Calculated properties

interstitial H near the interface of amorphous Al2O3 on amorphous InGa3Zn2O8, 0.9 Å into the amorphous InGa3Zn2O8 from interface 1, bonded to 1 O at charge +1, bonded to 1 Ga + 1 Zn at charge -1 by DFT-HSE06 (remark: one site in one model; one charge is only metastable; the glass itself may hold the carrier; its depth differs with its charge; this method missed its lab check) → thermodynamic charge-state transition energy (+1/-1) measured from the valence band top of amorphous InGa₃Zn₂O₈ 3.66 eV, (+1/-1) charge transition level below the CBM of amorphous InGa₃Zn₂O₈ -0.80 eV, thermodynamic charge-state transition energy (+1/-1) measured from the valence band top of amorphous Al₂O₃ 3.41 eV, (+1/-1) charge transition level below the CBM of amorphous Al₂O₃ 2.03 eV